Simulation summary

Calculations on hexagonal TiVB4 (P6/mmm) (periodic 1/1 multilayer) with PET-OMAD-S (machine-learned potential) yield a volume per atom of 8.0 A^3/atom.

With r2SCAN+D3(BJ), we obtain for ZnHfN2 (I-42d) (+0.8% biaxial strain in the (001) plane) an E(ε) − E(0) of 0.794 meV atom⁻¹ and an avg. in-plane stress (+ = tension) of 1.185 GPa.

Calculations on orthorhombic Mo2PtRh (Pmm2) with PBEsol (remark: without LO-TO splitting) yield a highest optical phonon frequency at Γ of 230 cm^-1.

Calculations on rhombohedral AlScIn2N4 (R-3m) with PBEsol yield a volume per atom of 11.2 A^3/atom.